First-principles data

antipolar orthorhombic Hf0.5Zr0.5O2 (space group Pbca) in which aluminum and scandium substitute for 6.25% and 6.25% of the cations, respectively, and 3.12% of the oxygen sites are left empty to compensate, stress-free, one quasi-random Hf14Zr14Al2Sc2O62 cell by DFT (r2SCAN) (remark: not checked against measurements) → shortest lattice parameter of the pseudocubic cell 5.021 Å, intermediate edge length of the pseudocubic cell 5.059 Å, max(apc, bpc, cpc) 5.211 Å
the aqueous cleavage of the Si-N bond of Si(NH2)F2-NH2 (a cluster model of silicon nitride) by acid hydrolysis with H3O⁺, 3 further explicit waters, etchant at 1 mol/L, associative path by ωB97M-V/C-PCM//B3LYP-D4 (remark: this method missed its lab check; in ωB97M-V/SMD it lies below a neighboring minimum, so is no barrier from that side) → ΔG(TS3, H transfer) vs. separated reactants at 25 °C -28.7 kJ/mol
diffusion of the Al self-interstitial along the Σ5 (210)[001] symmetric tilt grain boundary in L12 Al3Sc by RPBE (remark: not checked against measurements) → Em along [001] 0.24 eV, Em along [1-20] 1.42 eV, migration barrier along the easiest direction, referenced to bulk 0.18 eV, migration barrier in the easiest direction minus the bulk's, plus the segregation energy -2.27 eV
gas-phase reaction SiEt(OMe)3 → SiH(OMe)3 + C2H4 by ωB97M-V//PBE0-D3(BJ) (remark: not checked against measurements) → ΔH_298K for the reaction 138.1 kJ/mol, ΔGr at 298 K and 1 bar 91 kJ/mol, ΔGr at 500 K and 1 bar 58 kJ/mol, ΔGr at 700 K and 1 bar 25 kJ/mol